First-principles data

With a mean-field microkinetic model on rev-vdW-DF2 (worse than guessing on published processes), we obtain for Mo thermal ALD on Mo(321) with MoO2Cl2 as the precursor and NH3 as the co-reactant (doses: 10 Pa for 2 s then 100 Pa for 10 s, with 5 s purges) (remark: this model missed its lab check; every site acts as a step edge in the model; saturation is unsure, as dense layers rebuild the surface; no growth of Mo, with solid MoN favoured; that may be false, as this functional puts deposition too far uphill) a net Mo gain per ALD cycle at a substrate temperature of 100 °C of 0.00 atoms/nm² and a net Mo gain per ALD cycle at a substrate temperature of 200 °C of 0.00 atoms/nm².